Calculated properties

PBEsol on HSE06 geometries gives Li on Zr's site in monoclinic ZrO2 (P21/c) (charge -2, spin 1/2, about C1 symmetry, nucleus: Zr with 7 O at 2.05 to 2.27 Å, 4.77 Å from the atom with the most spin) (remark: this charge is never the stable one; the isotropic part lacks core polarization) a b(⁹¹Zr) (axial hf coupling, A∥ = a + 2b) of -0.95 MHz.
DD-PBE0 on HSE06 geometries gives a N atom occupying an O lattice site next to a W atom occupying a Hf lattice site in ordered Hf<sub>0.5</sub>Zr<sub>0.5</sub>O<sub>2</sub> (Pc, #7) (polar orthorhombic phase, Hf and Zr in alternate (001) planes, charge -1, spin 1, on the O site with 2 Hf and 2 Zr at a mean 2.19 Å, about C1 symmetry, nucleus: Zr with 6 O at 2.11 to 2.33 Å and 1 N at 2.18 Å, 3.35 Å from the atom with the most spin) (remark: hardly checked against measurements for such a metal; the isotropic part lacks core polarization) a b(⁹¹Zr) (axial hf coupling, A∥ = a + 2b) of -0.70 MHz.
r2SCAN on HSE06 geometries predicts that a P atom occupying a Si lattice site next to the O vacancy in ZrSiO<sub>4</sub> (I4<sub>1</sub>/amd, #141) (charge 0, spin 1/2, about Cs symmetry, nucleus: Zr with 7 O at 2.12 to 2.28 Å, 3.67 Å from the atom with the most spin) (remark: hardly checked against measurements for such a metal; the orbital term is left out, and may be large; the isotropic part lacks core polarization; in a test radical the isotropic part was over 25% off the all-electron value) has a b(⁹¹Zr) (axial hf coupling, A∥ = a + 2b) of 6.33 MHz.